Computed values

* pseudomorphic Al film on Rh(100): DFT-PBEsol (remark: the same calculation in r2SCAN+rVV10 missed its lab check on wetting) energy cost per film atom of growing monolayer 1 from strain-free bulk metal (negative when wetting is favoured) -1.39 eV, energy change per atom on transferring metal from its unstrained bulk to monolayer 2 -0.14 eV, energy change per atom on transferring metal from its unstrained bulk to monolayer 3 0.01 eV, change in surface energy on adding the first monolayer, relative to the bulk metal -3.12 J m⁻², −E_ads per atom for the first monolayer, relative to free atoms (positive = bound) 5.20 eV, subsurface burial energy of the first monolayer, per atom (negative if burial is favored) -0.39 eV
* surface reaction cyclo[C(CH2CH3)(SiH3)CHCHCHCH]* → cyclo[C(CH2CH3)(SiH2)CHCHCHCH]* + H* on a δ-Ni2Si(100) surface terminated by Ni (axes chosen so that b < a < c): rev-vdW-DF2 (remark: this method missed its lab check; it probably has a faster way to split) E_a from the adsorbed reactant 0.02 eV, saddle-point energy with respect to the gaseous reactant -3.06 eV